First-principles data

Q: What does MACE-MPA-0 (machine-learned potential) give for CaMgAl2O5 (Cm)?
A: The mean atomic volume is 11.0 Å³ per atom.